According to r2SCAN meta-GGA, K2MnO2 (C2221) has a largest atomic moment of 3.17 μB, a magnetisation of 0.00 T and a lead of parallel spins over the best other order of -164 meV per magnetic atom. At the r²SCAN+rVV10 level, vanadium(II) chloride (Pnnm) shows a largest atomic moment of 2.43 μB, a magnetisation of 0.00 T and a lead of parallel spins over the best other order of -27 meV per magnetic atom. According to r²SCAN+U+rVV10, Rb2CrSnCl6 (I4/mmm) (remark: the magnetic order is undecided) has a largest atomic moment of 3.46 μB, a magnetisation of 0.16 T, a size of the spin polarisation at Fermi level of 100 % and a lead of parallel spins over the best other order of -0.2 meV per magnetic atom. At the r2SCAN meta-GGA level, RbVF3 (P63/mmc) shows a largest atomic moment of 2.14 μB, a magnetisation of 0.00 T and a lead of parallel spins over the best other order of -180 meV per magnetic atom. According to r2SCAN meta-GGA, GdHfF7 (P21) has a largest atomic moment of 6.85 μB, a magnetisation of 0.00 T and a lead of parallel spins over the best other order of 0.0 meV per magnetic atom. According to r²SCAN+rVV10, trirutile-type LiV2F6 has a largest atomic moment of 1.90 μB, a magnetisation of 0.59 T, a size of the spin polarisation at Fermi level of 100 % and a lead of parallel spins over the best other order of 13 meV per magnetic atom. According to r2SCAN meta-GGA, SrPbCu2O4 (Imm2) has a largest atomic moment of 0.46 μB, a magnetisation of 0.00 T and a lead of parallel spins over the best other order of -37 meV per magnetic atom. According to r²SCAN+U+rVV10, Cs2NaMnBr6 (I4/mmm) has a largest atomic moment of 4.06 μB, a magnetisation of 0.15 T, a size of the spin polarisation at Fermi level of 100 % and a lead of parallel spins over the best other order of 15 meV per magnetic atom. According to r2SCAN meta-GGA, Eu2ReC3H (Immm) has a largest atomic moment of 6.42 μB, a magnetisation of 0.00 T, a size of the spin polarisation at Fermi level of 0.0 % and a lead of parallel spins over the best other order of -22 meV per magnetic atom. According to r2SCAN meta-GGA, FeCo2Be (Fm-3m) has a largest atomic moment of 2.74 μB, a magnetisation of 1.48 T, a size of the spin polarisation at Fermi level of 44 % and a lead of parallel spins over the best other order of 120 meV per magnetic atom. At the r2SCAN meta-GGA level, MnOs (P63/mmc) shows a largest atomic moment of 3.25 μB, a magnetisation of 0.00 T, a size of the spin polarisation at Fermi level of 0.0 % and a lead of parallel spins over the best other order of -236.3 meV per magnetic atom. According to DFT (PBE), EuAuGe (Imm2) has a largest atomic moment of 6.78 μB, a magnetisation of 1.21 T, a size of the spin polarisation at Fermi level of 64 % and a lead of parallel spins over the best other order of 11 meV per magnetic atom. At the r2SCAN meta-GGA level, Mn2Bi3 (Ibam) shows a largest atomic moment of 4.03 μB, a magnetisation of 0.63 T, a size of the spin polarisation at Fermi level of 19 % and a lead of parallel spins over the best other order of 36.2 meV per magnetic atom. According to DFT (PBE), LiFe2F6 (C2/m) has a largest atomic moment of 3.65 μB, a magnetisation of 0.00 T and a lead of parallel spins over the best other order of -7 meV per magnetic atom. At the r2SCAN meta-GGA level, Rb2Gd4Cu4S9 (C2/m) shows a largest atomic moment of 6.95 μB, a magnetisation of 0.00 T and a lead of parallel spins over the best other order of -3 meV per magnetic atom. According to r²SCAN+rVV10, Cs2CuHg2O4 (C2/c) has a largest atomic moment of 0.59 μB, a magnetisation of 0.00 T and a lead of parallel spins over the best other order of -39 meV per magnetic atom.